Calculated properties

With r2SCANh, we obtain for AlMnSi62 (space group R3m, No. 160) (remark: the magnetic order is undecided) a magnetization M of 0.0 μB/atom.
With r2SCAN, we obtain for Au5Ag3Pt4 (space group P-3m1, No. 164) a magnetization M of 0.0 μB/atom.